Relaxed structures from a DFT study of AlH(CH3) adsorbed on Al-terminated θ-CuAl2(001) precovered with 6.8 I per nm²

They can include metastable forms and reference structures, such as a clean host or a free molecule. Learned potentials proposed many of the starting structures, and made any amorphous part.

A slab (Al65CCu24H4I10), relaxed in rev-vdW-DF2 with the first 48 atoms held:
104
Lattice="12.0884 0 0 0 12.0884 0 0 0 25" pbc="T T F"
Al 3.979 0.957 6
Al 10.023 0.957 6
Al 0.957 2.065 6
Al 7.001 2.065 6
Al 5.088 3.979 6
Al 11.132 3.979 6
Al 2.065 5.088 6
Al 8.11 5.088 6
Al 3.979 7.001 6
Al 10.023 7.001 6
Al 0.957 8.11 6
Al 7.001 8.11 6
Al 5.088 10.023 6
Al 11.132 10.023 6
Al 2.065 11.132 6
Al 8.11 11.132 6
Cu 0 0 7.218
Cu 6.044 0 7.218
Cu 3.022 3.022 7.218
Cu 9.066 3.022 7.218
Cu 0 6.044 7.218
Cu 6.044 6.044 7.218
Cu 3.022 9.066 7.218
Cu 9.066 9.066 7.218
Al 2.065 0.957 8.435
Al 8.11 0.957 8.435
Al 5.088 2.065 8.435
Al 11.132 2.065 8.435
Al 0.957 3.979 8.435
Al 7.001 3.979 8.435
Al 3.979 5.088 8.435
Al 10.023 5.088 8.435
Al 2.065 7.001 8.435
Al 8.11 7.001 8.435
Al 5.088 8.11 8.435
Al 11.132 8.11 8.435
Al 0.957 10.023 8.435
Al 7.001 10.023 8.435
Al 3.979 11.132 8.435
Al 10.023 11.132 8.435
Cu 0 0 9.653
Cu 6.044 0 9.653
Cu 3.022 3.022 9.653
Cu 9.066 3.022 9.653
Cu 0 6.044 9.653
Cu 6.044 6.044 9.653
Cu 3.022 9.066 9.653
Cu 9.066 9.066 9.653
Al 8.142 5.121 10.738
Al 0.907 8.159 10.697
Al 10.009 0.943 10.814
Al 3.949 0.955 10.81
Al 0.937 2.062 10.787
Al 5.161 3.912 10.757
Al 6.995 8.129 10.825
Al 8.094 11.129 10.833
Al 7.018 2.061 10.882
Al 11.132 3.981 10.856
Al 2.044 5.113 10.912
Al 3.96 7.025 10.911
Al 10.019 7.012 10.866
Al 11.12 10.009 10.864
Al 5.084 10.053 10.884
Al 2.057 11.139 10.853
Cu 2.985 3.018 12.122
Cu 9.11 3.043 12.137
Cu 6.055 6.085 12.121
Cu 12.04 6.065 12.109
Cu 2.993 9.108 12.101
Cu 12.066 12.047 12.116
Cu 5.982 0.045 12.194
Cu 9.058 9.038 12.156
Al 4.023 5.044 12.979
Al 8.163 0.913 13.104
Al 0.737 3.796 13.1
Al 5.232 8.339 13.136
Al 1.714 7.35 13.195
Al 10.033 11.092 13.18
Al 3.839 11.174 13.236
Al 1.859 1.042 13.34
Al 7.403 4.429 13.306
Al 10.019 5.181 13.276
Al 0.96 10.072 13.333
Al 10.95 1.798 13.399
Al 11.072 8.092 13.352
Al 7.213 10.234 13.402
Al 4.575 1.748 13.521
Al 7.974 7.156 13.468
H 10.491 10.639 14.719
I 3.04 6.106 15.242
I 6.615 2.749 15.266
I 11.652 4.651 15.51
I 4.385 9.687 15.504
I 2.862 1.95 15.826
I 6.973 6.732 15.905
I 10.556 7.953 16.034
I 1.082 10.655 16.02
I 7.674 10.791 16.048
I 10.49 1.389 16.065
Al 10.425 10.717 16.434
C 10.353 10.696 18.405
H 9.752 9.842 18.754
H 11.36 10.607 18.841
H 9.892 11.618 18.792

A slab (Al65CCu24H4I10), relaxed in rev-vdW-DF2 with the first 48 atoms held:
104
Lattice="12.0884 0 0 0 12.0884 0 0 0 25" pbc="T T F"
Al 3.979 0.957 6
Al 10.023 0.957 6
Al 0.957 2.065 6
Al 7.001 2.065 6
Al 5.088 3.979 6
Al 11.132 3.979 6
Al 2.065 5.088 6
Al 8.11 5.088 6
Al 3.979 7.001 6
Al 10.023 7.001 6
Al 0.957 8.11 6
Al 7.001 8.11 6
Al 5.088 10.023 6
Al 11.132 10.023 6
Al 2.065 11.132 6
Al 8.11 11.132 6
Cu 0 0 7.218
Cu 6.044 0 7.218
Cu 3.022 3.022 7.218
Cu 9.066 3.022 7.218
Cu 0 6.044 7.218
Cu 6.044 6.044 7.218
Cu 3.022 9.066 7.218
Cu 9.066 9.066 7.218
Al 2.065 0.957 8.435
Al 8.11 0.957 8.435
Al 5.088 2.065 8.435
Al 11.132 2.065 8.435
Al 0.957 3.979 8.435
Al 7.001 3.979 8.435
Al 3.979 5.088 8.435
Al 10.023 5.088 8.435
Al 2.065 7.001 8.435
Al 8.11 7.001 8.435
Al 5.088 8.11 8.435
Al 11.132 8.11 8.435
Al 0.957 10.023 8.435
Al 7.001 10.023 8.435
Al 3.979 11.132 8.435
Al 10.023 11.132 8.435
Cu 0 0 9.653
Cu 6.044 0 9.653
Cu 3.022 3.022 9.653
Cu 9.066 3.022 9.653
Cu 0 6.044 9.653
Cu 6.044 6.044 9.653
Cu 3.022 9.066 9.653
Cu 9.066 9.066 9.653
Al 3.934 0.922 10.705
Al 9.966 0.9 10.683
Al 8.177 5.146 10.684
Al 2.064 5.094 10.818
Al 3.971 7.004 10.789
Al 5.109 10.045 10.817
Al 11.155 9.993 10.832
Al 8.118 11.097 10.846
Al 0.933 2.046 10.931
Al 6.976 2.082 10.885
Al 5.083 3.959 10.877
Al 11.136 3.958 10.913
Al 10.081 7.009 10.927
Al 0.978 8.112 10.926
Al 6.992 8.141 10.861
Al 2.086 11.119 10.864
Cu 6.074 6.068 12.027
Cu 6.132 0.015 12.148
Cu 9.044 2.967 12.083
Cu 3.113 9.107 12.119
Cu 2.928 3.058 12.173
Cu 0.051 6.009 12.217
Cu 9.093 9.029 12.164
Cu 0.097 12.006 12.159
Al 4.798 1.784 13.146
Al 4.038 5.224 13.115
Al 8.212 0.852 13.231
Al 10.843 1.649 13.15
Al 7.353 4.329 13.159
Al 5.16 8.108 13.185
Al 0.996 9.92 13.245
Al 7.06 10.035 13.209
Al 2.144 0.865 13.342
Al 10.043 5.076 13.326
Al 8.019 7.025 13.342
Al 11.11 8.073 13.321
Al 2.154 7.151 13.351
Al 4.226 11.025 13.395
Al 10.211 10.965 13.386
Al 1.423 4.458 13.646
H 7.705 10.207 14.827
I 5.498 3.627 15.12
I 11.014 3.211 15.266
I 1.839 8.648 15.628
I 10.386 6.952 15.701
I 6.41 7.323 15.683
I 1.75 0.924 15.905
I 10.588 10.725 16.009
I 4.833 10.931 16.114
I 7.897 1.23 16.159
I 2.088 4.887 16.172
Al 7.548 10.718 16.41
H 8.397 9.009 18.115
C 7.779 9.917 18.18
H 6.811 9.654 18.631
H 8.293 10.634 18.839

A slab (Al65CCu24H4I10), relaxed in rev-vdW-DF2 with the first 48 atoms held:
104
Lattice="12.0884 0 0 0 12.0884 0 0 0 25" pbc="T T F"
Al 3.979 0.957 6
Al 10.023 0.957 6
Al 0.957 2.065 6
Al 7.001 2.065 6
Al 5.088 3.979 6
Al 11.132 3.979 6
Al 2.065 5.088 6
Al 8.11 5.088 6
Al 3.979 7.001 6
Al 10.023 7.001 6
Al 0.957 8.11 6
Al 7.001 8.11 6
Al 5.088 10.023 6
Al 11.132 10.023 6
Al 2.065 11.132 6
Al 8.11 11.132 6
Cu 0 0 7.218
Cu 6.044 0 7.218
Cu 3.022 3.022 7.218
Cu 9.066 3.022 7.218
Cu 0 6.044 7.218
Cu 6.044 6.044 7.218
Cu 3.022 9.066 7.218
Cu 9.066 9.066 7.218
Al 2.065 0.957 8.435
Al 8.11 0.957 8.435
Al 5.088 2.065 8.435
Al 11.132 2.065 8.435
Al 0.957 3.979 8.435
Al 7.001 3.979 8.435
Al 3.979 5.088 8.435
Al 10.023 5.088 8.435
Al 2.065 7.001 8.435
Al 8.11 7.001 8.435
Al 5.088 8.11 8.435
Al 11.132 8.11 8.435
Al 0.957 10.023 8.435
Al 7.001 10.023 8.435
Al 3.979 11.132 8.435
Al 10.023 11.132 8.435
Cu 0 0 9.653
Cu 6.044 0 9.653
Cu 3.022 3.022 9.653
Cu 9.066 3.022 9.653
Cu 0 6.044 9.653
Cu 6.044 6.044 9.653
Cu 3.022 9.066 9.653
Cu 9.066 9.066 9.653
Al 3.907 0.9 10.664
Al 0.941 8.149 10.706
Al 0.931 2.06 10.818
Al 5.102 3.947 10.792
Al 8.107 5.085 10.846
Al 5.134 10.03 10.822
Al 11.171 10.018 10.842
Al 8.139 11.182 10.793
Al 10.05 0.995 10.894
Al 6.99 2.09 10.857
Al 11.114 3.984 10.895
Al 2.072 5.141 10.88
Al 3.986 6.989 10.894
Al 10.004 7.004 10.877
Al 7.045 8.081 10.908
Al 2.046 11.11 10.856
Cu 6.011 0.033 12.068
Cu 2.921 3.064 12.093
Cu 0.01 6.104 12.091
Cu 9.117 9.104 12.082
Cu 9.007 3.075 12.246
Cu 6.109 6.002 12.187
Cu 3.097 9.144 12.156
Cu 0.054 12.061 12.153
Al 5.24 8.259 13.039
Al 4.588 1.654 13.143
Al 0.829 3.921 13.164
Al 4.17 4.895 13.207
Al 1.698 7.459 13.228
Al 11.167 8.25 13.241
Al 9.982 11.218 13.157
Al 7.972 1.029 13.28
Al 11.052 1.954 13.297
Al 10.121 5.197 13.279
Al 7.318 10.308 13.289
Al 8.244 7.181 13.423
Al 1.117 10.169 13.441
Al 4.029 11.122 13.377
Al 1.913 1.091 13.459
Al 7.534 4.508 13.744
H 7.492 1.039 14.958
I 5.301 3.091 15.19
I 2.931 6.232 15.261
I 11.591 4.582 15.504
I 6.382 7.928 15.482
I 10.508 0.657 15.648
Al 7.567 11.486 15.62
I 10.177 8.233 15.707
I 1.924 1.822 15.992
I 1.448 9.993 16.023
I 4.867 11.359 16.009
I 8.126 4.695 16.373
C 8.086 11.15 17.494
H 9.104 10.751 17.589
H 7.383 10.432 17.944
H 8.029 0.005 18.061

A slab (Al65CCu24H4I10), relaxed in rev-vdW-DF2 with the first 48 atoms held:
104
Lattice="12.0884 0 0 0 12.0884 0 0 0 25" pbc="T T F"
Al 3.979 0.957 6
Al 10.023 0.957 6
Al 0.957 2.065 6
Al 7.001 2.065 6
Al 5.088 3.979 6
Al 11.132 3.979 6
Al 2.065 5.088 6
Al 8.11 5.088 6
Al 3.979 7.001 6
Al 10.023 7.001 6
Al 0.957 8.11 6
Al 7.001 8.11 6
Al 5.088 10.023 6
Al 11.132 10.023 6
Al 2.065 11.132 6
Al 8.11 11.132 6
Cu 0 0 7.218
Cu 6.044 0 7.218
Cu 3.022 3.022 7.218
Cu 9.066 3.022 7.218
Cu 0 6.044 7.218
Cu 6.044 6.044 7.218
Cu 3.022 9.066 7.218
Cu 9.066 9.066 7.218
Al 2.065 0.957 8.435
Al 8.11 0.957 8.435
Al 5.088 2.065 8.435
Al 11.132 2.065 8.435
Al 0.957 3.979 8.435
Al 7.001 3.979 8.435
Al 3.979 5.088 8.435
Al 10.023 5.088 8.435
Al 2.065 7.001 8.435
Al 8.11 7.001 8.435
Al 5.088 8.11 8.435
Al 11.132 8.11 8.435
Al 0.957 10.023 8.435
Al 7.001 10.023 8.435
Al 3.979 11.132 8.435
Al 10.023 11.132 8.435
Cu 0 0 9.653
Cu 6.044 0 9.653
Cu 3.022 3.022 9.653
Cu 9.066 3.022 9.653
Cu 0 6.044 9.653
Cu 6.044 6.044 9.653
Cu 3.022 9.066 9.653
Cu 9.066 9.066 9.653
Al 0.923 2.094 10.705
Al 8.164 5.114 10.717
Al 3.932 0.954 10.793
Al 6.931 2.119 10.82
Al 11.131 3.958 10.835
Al 10.028 6.987 10.846
Al 0.967 8.121 10.783
Al 5.12 10.01 10.787
Al 11.156 10.007 10.843
Al 10.071 0.928 10.86
Al 5.089 3.995 10.894
Al 2.05 5.109 10.851
Al 3.987 7.009 10.872
Al 7.03 8.105 10.854
Al 2.079 11.133 10.892
Al 8.109 11.101 10.871
Cu 9.151 2.977 12.148
Cu 3.026 3.098 12.129
Cu 6.104 6.023 12.1
Cu 12.046 5.967 12.114
Cu 9.139 9.035 12.089
Cu 5.958 12.067 12.148
Cu 3.136 9.12 12.173
Cu 0.012 12.019 12.173
Al 8.178 0.891 12.897
Al 1.954 7.068 13.132
Al 1.591 1.441 13.227
Al 3.924 5.221 13.173
Al 8.214 6.975 13.198
Al 7.428 4.308 13.25
Al 5.186 8.006 13.257
Al 11.161 7.981 13.266
Al 1.059 9.886 13.27
Al 7.173 9.894 13.3
Al 4.682 1.708 13.369
Al 0.962 4.093 13.41
Al 10.13 4.968 13.396
Al 11.07 1.981 13.487
Al 10.46 10.675 13.527
Al 4.563 10.602 13.646
H 10.987 7.7 14.969
I 6.12 3.086 15.246
I 8.076 11.789 15.245
I 2.886 1.045 15.434
I 4.516 6.659 15.53
I 7.984 7.998 15.68
Al 10.752 9.272 15.755
I 1.391 4.765 15.895
I 11.277 1.112 15.99
I 9.681 4.612 15.953
I 1.406 9.442 15.961
I 4.944 10.341 16.271
C 10.368 9.526 17.674
H 9.351 9.903 17.856
H 11.091 10.23 18.111
H 10.47 8.558 18.193

A slab (Al65CCu24H4I10), relaxed in rev-vdW-DF2 with the first 48 atoms held:
104
Lattice="12.0884 0 0 0 12.0884 0 0 0 25" pbc="T T F"
Al 3.979 0.957 6
Al 10.023 0.957 6
Al 0.957 2.065 6
Al 7.001 2.065 6
Al 5.088 3.979 6
Al 11.132 3.979 6
Al 2.065 5.088 6
Al 8.11 5.088 6
Al 3.979 7.001 6
Al 10.023 7.001 6
Al 0.957 8.11 6
Al 7.001 8.11 6
Al 5.088 10.023 6
Al 11.132 10.023 6
Al 2.065 11.132 6
Al 8.11 11.132 6
Cu 0 0 7.218
Cu 6.044 0 7.218
Cu 3.022 3.022 7.218
Cu 9.066 3.022 7.218
Cu 0 6.044 7.218
Cu 6.044 6.044 7.218
Cu 3.022 9.066 7.218
Cu 9.066 9.066 7.218
Al 2.065 0.957 8.435
Al 8.11 0.957 8.435
Al 5.088 2.065 8.435
Al 11.132 2.065 8.435
Al 0.957 3.979 8.435
Al 7.001 3.979 8.435
Al 3.979 5.088 8.435
Al 10.023 5.088 8.435
Al 2.065 7.001 8.435
Al 8.11 7.001 8.435
Al 5.088 8.11 8.435
Al 11.132 8.11 8.435
Al 0.957 10.023 8.435
Al 7.001 10.023 8.435
Al 3.979 11.132 8.435
Al 10.023 11.132 8.435
Cu 0 0 9.653
Cu 6.044 0 9.653
Cu 3.022 3.022 9.653
Cu 9.066 3.022 9.653
Cu 0 6.044 9.653
Cu 6.044 6.044 9.653
Cu 3.022 9.066 9.653
Cu 9.066 9.066 9.653
Al 9.984 0.916 10.69
Al 2.118 5.131 10.689
Al 3.989 0.918 10.776
Al 7.004 2.077 10.834
Al 10.024 7.036 10.835
Al 0.933 8.132 10.839
Al 6.989 8.118 10.838
Al 5.103 10.02 10.816
Al 0.935 2.056 10.911
Al 5.09 3.96 10.875
Al 11.158 3.956 10.899
Al 8.098 5.114 10.863
Al 3.984 7.021 10.941
Al 11.124 10.021 10.863
Al 2.055 11.106 10.861
Al 8.121 11.129 10.862
Cu 6.104 0.023 12.122
Cu 3.025 2.931 12.084
Cu 9.068 3.032 12.087
Cu 12.063 6.063 12.109
Cu 12.084 12.057 12.103
Cu 6.003 6.055 12.226
Cu 3.025 9.089 12.154
Cu 9.079 9.086 12.178
Al 2.275 0.734 13.079
Al 9.85 5.292 13.059
Al 10.834 1.76 13.177
Al 6.99 3.929 13.201
Al 1.307 4.303 13.17
Al 2.075 6.979 13.233
Al 0.894 9.964 13.237
Al 7.018 10.072 13.229
Al 8.08 1.037 13.338
Al 5.063 2.024 13.252
Al 5.05 8.144 13.348
Al 10.063 11.105 13.35
Al 4.021 4.888 13.362
Al 11.104 8.025 13.434
Al 4.29 10.969 13.41
Al 7.854 7.303 13.461
H 7.552 10.647 14.72
I 0.04 3.069 15.208
I 8.552 4.603 15.419
I 1.443 11.605 15.473
I 3.48 7.412 15.599
I 4.323 3.446 15.716
I 11.538 7.044 15.859
I 7.694 1.306 16.034
I 10.236 10.617 16.035
I 7.372 7.856 16.115
I 4.794 10.974 16.112
Al 7.502 10.633 16.452
C 7.513 10.567 18.426
H 8.394 10.017 18.791
H 6.613 10.059 18.805
H 7.541 11.581 18.854

A slab (Al64Cu24I10), relaxed in rev-vdW-DF2 with the first 48 atoms held:
98
Lattice="12.0884 0 0 0 12.0884 0 0 0 25" pbc="T T F"
Al 3.979 0.957 6
Al 10.023 0.957 6
Al 0.957 2.065 6
Al 7.001 2.065 6
Al 5.088 3.979 6
Al 11.132 3.979 6
Al 2.065 5.088 6
Al 8.11 5.088 6
Al 3.979 7.001 6
Al 10.023 7.001 6
Al 0.957 8.11 6
Al 7.001 8.11 6
Al 5.088 10.023 6
Al 11.132 10.023 6
Al 2.065 11.132 6
Al 8.11 11.132 6
Cu 0 0 7.218
Cu 6.044 0 7.218
Cu 3.022 3.022 7.218
Cu 9.066 3.022 7.218
Cu 0 6.044 7.218
Cu 6.044 6.044 7.218
Cu 3.022 9.066 7.218
Cu 9.066 9.066 7.218
Al 2.065 0.957 8.435
Al 8.11 0.957 8.435
Al 5.088 2.065 8.435
Al 11.132 2.065 8.435
Al 0.957 3.979 8.435
Al 7.001 3.979 8.435
Al 3.979 5.088 8.435
Al 10.023 5.088 8.435
Al 2.065 7.001 8.435
Al 8.11 7.001 8.435
Al 5.088 8.11 8.435
Al 11.132 8.11 8.435
Al 0.957 10.023 8.435
Al 7.001 10.023 8.435
Al 3.979 11.132 8.435
Al 10.023 11.132 8.435
Cu 0 0 9.653
Cu 6.044 0 9.653
Cu 3.022 3.022 9.653
Cu 9.066 3.022 9.653
Cu 0 6.044 9.653
Cu 6.044 6.044 9.653
Cu 3.022 9.066 9.653
Cu 9.066 9.066 9.653
Al 3.914 0.909 10.7
Al 9.981 0.912 10.683
Al 8.183 5.145 10.693
Al 2.049 5.093 10.833
Al 3.965 6.987 10.766
Al 8.118 11.123 10.843
Al 0.916 2.046 10.923
Al 6.991 2.092 10.877
Al 5.066 3.956 10.873
Al 11.136 3.977 10.911
Al 10.085 7.034 10.946
Al 0.962 8.125 10.926
Al 6.997 8.118 10.857
Al 5.13 10.044 10.872
Al 11.125 10.011 10.873
Al 2.065 11.107 10.862
Cu 6.09 6.025 12.019
Cu 6.126 0.058 12.107
Cu 9.059 2.969 12.088
Cu 3.107 9.088 12.094
Cu 2.888 3.083 12.178
Cu 0.06 6.034 12.22
Cu 9.042 9.059 12.218
Cu 0.08 12.001 12.167
Al 4.82 1.86 13.095
Al 4.035 5.212 13.14
Al 10.751 1.555 13.18
Al 7.4 4.332 13.205
Al 5.107 7.989 13.187
Al 6.937 10.056 13.226
Al 4.062 11.145 13.248
Al 10.064 5.118 13.344
Al 11.123 8.12 13.33
Al 1.025 9.95 13.289
Al 2.094 0.937 13.356
Al 8.1 0.944 13.404
Al 7.977 7.053 13.373
Al 2.169 7.167 13.385
Al 10.134 10.964 13.47
Al 1.379 4.452 13.684
I 5.463 3.645 15.095
I 11.289 3.142 15.19
I 1.96 8.759 15.637
I 5.429 10.791 15.575
I 10.489 6.896 15.68
I 6.531 7.226 15.71
I 2.103 0.889 15.958
I 8.039 1.446 15.992
I 10.604 10.703 16.003
I 2.15 4.995 16.181
